First-principles data

formula & symmetry & system & theory & remark & result \\
\hline
PtHf2S6 & P-3m1 & - & r2SCAN+D3(BJ) & - & minimum optical phonon frequency ω_min at the Γ point (imaginary modes negative) 21.65 cm-1 \\
La2NiZn & Amm2 & +3% biaxial strain in the (001) plane & PET-OMat-S (machine-learned potential) & - & minimum optical phonon frequency ω_min at the Γ point (imaginary modes negative) 51.14 cm-1 \\
Ga2In3P4Sb & R3m & +1.6% equibiaxial strain in (0001), other strain components zero & DFT-r2SCAN & - & minimum optical phonon frequency ω_min at the Γ point (imaginary modes negative) 31.89 cm-1 \\
Cu4PtTi & F-43m & [110]–[001] shear strain: +4.5% & EAM (force field) & - & minimum optical phonon frequency ω_min at the Γ point (imaginary modes negative) 31.61 cm-1 \\
vanadium digermanide & I4/mmm & [001]–[110] shear strain: +5.4% & PET-MAD-S 1.6 (machine-learned potential) & - & minimum optical phonon frequency ω_min at the Γ point (imaginary modes negative) 171.2 cm-1 \\
CoZn2MnSe4 & P-42m & +1.5% strain along [001], no Poisson relaxation & MACE-MPA-0 (machine-learned potential) & doubtful: it relaxed to a cell whose proportions differ from the given one's by over 8% & minimum optical phonon frequency ω_min at the Γ point (imaginary modes negative) 55.24 cm-1 \\
CdI2-type hafnium diselenide & - & uniaxial strain ε = +0.8% along [1-100] & rVV10 & - & minimum optical phonon frequency ω_min at the Γ point (imaginary modes negative) 82.44 cm-1 \\
Ni2Pt2V & C2/m & - & DFT-HSE06 & - & minimum optical phonon frequency ω_min at the Γ point (imaginary modes negative) 123.0 cm-1 \\
AuSrH3 & R3m & - & DFT-PBEsol & - & minimum optical phonon frequency ω_min at the Γ point (imaginary modes negative) 44.30 cm-1; mean clamped-ion dielectric constant 6.794; isotropically averaged refractive index n(λ → ∞) 2.607; birefringence n_∥ − n_⊥ relative to the optic axis -0.240 \\
Y4Si3Ge & Cm & - & MACE-MPA-0 (machine-learned potential) & - & minimum optical phonon frequency ω_min at the Γ point (imaginary modes negative) 105.1 cm-1 \\
NiIrZrCd & F-43m & - & optB86b-vdW & - & minimum optical phonon frequency ω_min at the Γ point (imaginary modes negative) 123.5 cm-1 \\
SrP3 & C2/m & - & DFT-HSE06 & - & minimum optical phonon frequency ω_min at the Γ point (imaginary modes negative) 76.19 cm-1 \\